Within r2SCAN+rVV10, the reaction Si-C + HBr → Si-Br + H-C of one molecule with one Si-C bond in hydrogenated amorphous SiCN with 39 atomic percent hydrogen (simulated as Si36N22C28H54) (after the molecule has cleaved one typical 1.87 Å bond between the attacked Si center with 1 N and 3 C ligands and a leaving C connected to 2 H and 2 Si at 105, 113 and 117 degrees to that bond) (remark: the glass is a bond-switching model) is found to have an attacked-Si Bader charge of 2.78 e, a partial charge (Bader) on the leaving C of -0.74 e, a Bader charge q of the Br from the incoming molecule of -0.68 e and a Bader charge on the transferred H atom of -0.03 e.

a regular Si-Si bond near the SiO2/Si0.5Ge0.5(001) interface with Si0.5Ge0.5 strained to Si (1.4 Å into the Si0.5Ge0.5 from interface 1, at a site bonded to 1 Ge + 1 O + 2 Si, Fermi level at the VBM of Si0.5Ge0.5) was studied in hybrid DFT (HSE06) (remark: one site in one model; not checked against measurements), where its E_form in charge state q = +2, referenced to the as-built neutral configuration equals 2.16 eV, its E_form in charge state q = 0, referenced to the as-built neutral configuration equals -0.01 eV and its E_form in charge state q = -1, referenced to the as-built neutral configuration equals 0.86 eV.